First-principles data

With rev-vdW-DF2//r²SCAN+rVV10, we obtain for the reaction Al(CH3COO)3* + 3 H* (on O) → Al vacancy holding 3 H + Al(CH3COO)3(g) at a top Al atom (originally bonded to 3 O) on clean α-Al2O3(0001) (lateral cell area of 1.37 nm²) (remark: not checked against measurements; a state may be metastable) a desorption energy of the etch product of 5.69 eV.

Calculations on the reaction Al(CH3)2* + F* → AlF(CH3)2(g) at the added Al atom (originally bonded to 5 F) on α-AlF3(01-12) with a single AlF3 ad-unit (lateral cell area of 1.92 nm²) with HSE06-D3(BJ)//r²SCAN+rVV10 (remark: not checked against measurements) yield a desorption energy of the etch product of 2.77 eV.

Calculations on the reaction HfI4* → Hf vacancy + HfI4(g) at a top Hf atom (originally bonded to 4 O and 3 Cl) on Cl-covered monoclinic HfO2(-111), 9.2 Cl atoms/nm² (lateral cell area of 1.31 nm²) with HSE06-D3(BJ)//r²SCAN+rVV10 (remark: not checked against measurements; includes the strain of a crowded layer; may include a rearrangement of the surface) yield a desorption energy of the etch product of 2.11 eV.

Calculations on the reaction Hf(HCOO)3* + F* → Hf vacancy + HfF(HCOO)3(g) at a top Hf atom (originally bonded to 6 F) on a-HfF4 (lateral cell area of 1.39 nm²) with ωB97M-V//r²SCAN+rVV10 (remark: not checked against measurements; one site of one small amorphous model) yield a desorption energy of the etch product of 4.10 eV.

With RPBE//r²SCAN+rVV10, we obtain for the reaction GaCl* + 2 F* → Ga vacancy + GaF2Cl(g) at a top Ga atom (originally bonded to 3 F and 2 O) on (010) surface of fluorinated β-Ga2O3, 11.6 F atoms/nm² (lateral cell area of 1.37 nm²) (remark: not checked against measurements; the surface is metastable, as it has a lower form) a desorption energy of the etch product of 2.03 eV.

Calculations on the reaction ZrBr2* + 2 F* → Zr vacancy + ZrF2Br2(g) at a top Zr atom (originally bonded to 6 F) on β-ZrF4 (-111) surface (lateral cell area of 1.80 nm²) with HSE06-D3(BJ)//r²SCAN+rVV10 (remark: not checked against measurements; a state may be metastable) yield a desorption energy of the etch product of 2.11 eV.

With ωB97M-V//r²SCAN+rVV10, we obtain for the reaction Zn(tfac)2* → Zn vacancy + Zn(tfac)2(g) (tfac = trifluoroacetylacetonate) at a top Zn atom (originally bonded to 4 F and 1 O) on fluorinated wurtzite ZnO(10-10) with 11.9 F/nm² (lateral cell area of 1.34 nm²) (remark: not checked against measurements; the surface is metastable, as it has a lower form) a desorption energy of the etch product of 2.59 eV.

Calculations on the reaction Ni(PMe3)* + 2 Cl* → NiCl2(PMe3)(g) at the added Ni atom (originally bonded to 4 Cl) on NiCl2(10-14) with one added NiCl2 unit (lateral cell area of 1.44 nm²) with r²SCAN+rVV10 (remark: not checked against measurements; a structure isn't fully relaxed; another spin state is close in energy) yield a desorption energy of the etch product of 2.08 eV.